DFT results

ordered Mg0.4Cd0.4Zn0.2S (No. 160) / SCAN+rVV10 (remark: doubtful) / harmonic average of the effective mass of holes over crystal directions 0.838 m_e